Computed values

lanthanum zinc silicide LaZn4Si3 in P4/mmm
functional: PET-OMat-S (machine-learned potential)
formation energy per atom: -0.2 eV/atom

CoSnCl5F in P1
functional: LDA
net magnetic moment μ: 0.4 μB per atom

In4AlAs4Sb in R3m
functional: HSE
remark: doubtful: it includes the strain energy of another functional's geometry
formation energy per atom: -0.3 eV/atom

indium aluminum antimonide In2AlSb3 in P3m1, on the lattice of In2GaSb3
functional: r²SCAN
lowest optical phonon frequency at Γ (imaginary shown as negative): 25.27 1/cm

CaAu2GeS4 in I222, on the lattice of CaAg2GeS4
functional: HSE
lowest optical phonon frequency at Γ (imaginary shown as negative): 19.14 1/cm

MgCu2GeSeTe3 in Cm
functional: r²SCAN
Ge-site bond length averaged over the 4 nearest neighbours: 2.580 angstrom

chalcopyrite CuAlS2, +3% biaxial strain in the (110) plane, other dimensions held
functional: PET-OMAD-S (machine-learned potential)
lowest optical phonon frequency at Γ (imaginary shown as negative): 76.66 1/cm

ordered Zn0.5Cd0.5At2 in P222_1, +5.4% shear strain between [010] and [001]
functional: LDA
remark: doubtful: it relaxed to a cell whose proportions differ from the given one's by over 8%
energy relative to the unstrained structure: 3.969 meV/atom
shear stress component: 0.607 GPa

post-perovskite CaSnO3, +2% uniaxial strain along [100], other dimensions held
functional: HSE
theoretical direct band gap: 4.065 eV

IrPdGeSi in Pmn2_1
functional: GGA-PBEsol
bulk modulus B: 190 GPa

iron cobalt germanide Fe2CoGe in P4/mmm, -0.5% biaxial strain in the (100) plane
functional: PBEsol+DMFT
largest long-lived d-shell local moment in the paramagnetic state: 1.974 μB
largest equal-time local magnetic moment of any d shell: 2.409 μB

IrSbTe in P2_13
functional: r²SCAN
lowest optical phonon frequency at Γ (imaginary shown as negative): 95.22 1/cm
average lattice thermal conductivity at 300 K: 17.35 W/(m·K)
orientation-averaged phonon thermal conductivity at 300 K for isotopically pure material: 18.04 W/(m·K)

Ba4SbBiO in I4mm
functional: r²SCAN
hole eff. mass (directional harmonic avg.): 0.281 m_e

titanium iridium platinum germanide Ti4IrPt3Ge4 in P-43m
functional: PET-OMAD-S (machine-learned potential)
formation energy per atom: -0.9 eV/atom

Ba3Ti2O7 in I4/mmm
functional: GGA-PBEsol
remark: without LO-TO splitting
highest optical phonon frequency at Γ: 606 1/cm

Cs2Cd2SPo2 in C2/m, +1% uniaxial strain along [001]
functional: HSE
maximum first-shell bond length around cesium: 3.449 angstrom
average lateral strain: -0.213 %